Computed values

| Formula | Symmetry | System | Theory | Calculated energy band gap [eV] |
|---|---|---|---|---|
| WS3 | Pm-3m | +1.2% biaxial strain in the (111) plane | PBE0 | 0.00 |
| Ta₃NbC₄ | No. 123 | - | rev-vdW-DF2 | 0.00 |
| Mo₃NbS₄Se₄ | No. 156 | - | r²SCAN | 0.00 |
| AlB₂N₃ | No. 36 | biaxial ε_∥ = -1.6%, (010) plane | r²SCAN | 4.60 |